Within r2SCAN+rVV10, a W atom (in F5W; bonded to 5 F, and to O of the surface) of reacted WF6 (split into F5OW (with O from the slab, with no bond to the surface) and F (on Mg)) on MgO with a hydroxylated (111) face carrying bridging OH at an areal density of 13.1 nm⁻² (coverage 1.09 per nm²) (remark: other products may be lower) is found to have a smallest bond length d(W–F) of 1.85 Å, a largest bond length d(W–F) of 1.93 Å, an adsorbate–substrate bond distance d(W–O) of 1.73 Å and a Δz above the uppermost heavy atom of the adsorbate-free surface of 3.2 Å.